Calculated properties

According to DFT-PBEsol, MnCoIn (I4mm) has an electronic density of states near the Fermi level (within about 0.2 eV) of 0.682 states/eV per atom, a Fermi velocity averaged over the Fermi surface of 3.134 10⁵ m/s, a spin polarisation near the Fermi level of -35.25 %, a maximum local spin moment of 3.329 μ_B and an orbital contribution to the magnetic moment of the most magnetic element of 0.016 μ_B.